Simulation summary

[DFT-PBEsol] LuInGa2O6 [P-3m1], fixed ScInGa2O6 cell (remark: without LO-TO splitting): ω_max(Γ) = 698 cm-1